When cubic Fe2MgNb in Fm-3m, #225 is calculated with HSE03, the calculated energy band gap is 0.00 eV. We ran PET-OMAD-S (machine-learned potential) on Ta2NbW3 in R-3m and found that its heat of formation is 0.06 eV atom⁻¹.